Zr3Al2O (P4_132) was studied in r2SCAN+rVV10, where its atomic volume equals 17 Å^3/atom.
Pb substituting for Fe in FeF3 (I41/amd) (1 in 8) was studied in mBEEF (remark: doubtful: it includes the strain energy of another functional's geometry), where its substitution energy E_sub equals 2.1 eV.
Within r2SCAN+rVV10, a neutral Co vacancy in TiTaCo2 (P4/mmm) (32-atom cell, from the pure elements) is found to have an E_form of 1.5 eV.
Within DFT (PBEsol), the (001) surface of Sc3As2S (Immm) (slab thickness = 11.3 Å) is found to have a surface energy σ of 1.5 J m⁻².